Calculated properties

formula; space group; case; theory; energy measured from that of the R-3 ordering with an unlike-pair fraction of 40% [meV/atom]
CaIn2GeO6; R-3, rhombohedral; R-3 ordering, 20% unlike pairs; r²SCAN; -11.66